RPBE//rev-vdW-DF2 gives the reaction CH3CH(CH2)OH* → CH3CH(CH)OH* + H* on Rh(111) (remark: not checked against measurements) a reaction energy (each species adsorbed separately) of 0.01 eV. r2SCAN+rVV10//rev-vdW-DF2 predicts that CNH₂* → NH₂* + C* on Al-terminated Al₃Ti(110) (remark: not checked against measurements) has a reaction energy (each species adsorbed separately) of -0.67 eV. optB88-vdW//rev-vdW-DF2 predicts that surface decomposition of C₂H₆* to C₂H₅* + H* on the Al termination of Al₃Ta(110) (remark: not checked against measurements) has a reaction energy (each species adsorbed separately) of 0.52 eV. optB88-vdW//rev-vdW-DF2 predicts that the reaction Ru(dmbd)(CO)3* + O* → Ru(CO)3* + CH3C(CH2)C(CH2)(CH3)O* on Ru(10-11) (dmbd: 2,3-dimethylbutadiene) (remark: this method puts whole depositions too far uphill; a ligand is bound by another atom than usual) has a reaction energy (each species adsorbed separately) of 0.78 eV.